DFT results

Q: What does r²SCAN+rVV10 give for monoclinic C12H32N2O9 in C2, monoclinic?
A: The minimum hydrogen–oxygen bond distance d_min is 0.97 angstrom, the minimum hydrogen–nitrogen bond distance d_min is 1.03 angstrom, the minimum carbon–hydrogen bond distance d_min is 1.09 angstrom and the minimum carbon–oxygen bond distance d_min is 1.26 angstrom.